| compound | case | theory | remark | energy barrier measured from the adsorbed state [eV] | relative energy of the transition state (zero = separated reactants) [eV] | reverse activation barrier measured from the adsorbed final state [eV] | max(E_j − E_i) over all states i and later states j of the reaction path, including the desorbed state [eV] |
|---|---|---|---|---|---|---|---|
| α-cristobalite SiO2(101) with single silanols (one OH per surface Si) at 4.9 per nm² | reaction O-Mn(iPr-amd)* + H2O → O-Mn(OH)* + HiPr-amd (co-reactant's ligand exchange; following O-H* + Mn(iPr-amd)2 → O-Mn(iPr-amd)* + HiPr-amd; the grafted Mn is bonded to one O and one OH of the surface; iPr-amd = N,N'-diisopropylacetamidinato), 1.63 nm² supercell | ωB97M-V//r²SCAN+rVV10 | r2SCAN+rVV10 missed its lab check on barriers; a higher saddle may lie on the way; a lower path may exist; the saddle may be that of another motion | 0.53 | -0.23 | 0.82 | 1.72 |